DFT results

| Crystal | Space group | Functional | Elastic tensor component C44 [GPa] | Elastic tensor component C55 [GPa] | Elastic tensor component C66 [GPa] | Elastic tensor component C14 [GPa] | Elastic tensor component C15 [GPa] | Elastic tensor component C16 [GPa] |
|---|---|---|---|---|---|---|---|---|
| AgZn3GaS5 | P1 | r2SCAN | 27.7 | 25.5 | 24.6 | -0.1 | 0.0 | 0.1 |